Calculated properties

At the DFT (PBE) level, NbTa2CN2 (Imm2) ((001) biaxial strain, ε∥ = +2%, ε⊥ = 0) shows an average distance from each atom to its closest neighbor of 2.118 Å, a shortest bond length from C to its first coordination sphere of 2.094 Å and a longest center-to-vertex distance in the C coordination polyhedron of 2.234 Å.

According to DFT (PBEsol), In5P3Bi2 (I-4m2) (fixed In5P3Sb2 cell) has an average distance from each atom to its closest neighbor of 2.612 Å and a Bi-site bond length averaged over the 4 nearest neighbours of 2.807 Å.

At the DFT (r2SCAN) level, ordered Ga1.5Al0.5O3 (R3) ((0001) biaxial strain, ε∥ = +1.6%, ε⊥ = 0) shows an average distance from each atom to its closest neighbor of 1.925 Å, a shortest bond length from Ga to its first coordination sphere of 1.938 Å and a longest center-to-vertex distance in the Ga coordination polyhedron of 2.112 Å.

At the DFT (PBE) level, a sheet of TaMoS4 (tantalum molybdenum sulfide) shows an average distance from each atom to its closest neighbor of 2.436 Å, a thickness d from the bottommost to the topmost atom of 3.123 Å, an a of 3.276 Å, a unit cell dimension b of 5.679 Å and a S-site bond length averaged over the 3 nearest neighbours of 2.447 Å.

According to DFT (PBEsol), a sheet of GaSe (gallium selenide) (biaxially strained in plane by +2%) has an average distance from each atom to its closest neighbor of 2.467 Å, a thickness d from the bottommost to the topmost atom of 4.740 Å, a shortest bond length from Ga to its first coordination sphere of 2.444 Å and a longest center-to-vertex distance in the Ga coordination polyhedron of 2.490 Å.

According to DFT (PBEsol), VPbCO (P3m1) (+0.75% shear deformation between [1-100] and [0001]) has an average distance from each atom to its closest neighbor of 1.934 Å, a shortest bond length from O to its first coordination sphere of 1.642 Å and a longest center-to-vertex distance in the O coordination polyhedron of 1.642 Å.

According to DFT (PBEsol), MgHg2ZnTe4 (Pmm2) (on the lattice of CdHg2ZnTe4) has an average distance from each atom to its closest neighbor of 2.723 Å and a Mg-site bond length averaged over the 4 nearest neighbours of 2.792 Å.

According to DFT (PBEsol), RuCo3Si4 (R3) (-4.5% uniaxial strain along [1-100], other dimensions held) has an average distance from each atom to its closest neighbor of 2.274 Å, a shortest bond length from Ru to its first coordination sphere of 2.310 Å and a longest center-to-vertex distance in the Ru coordination polyhedron of 2.797 Å.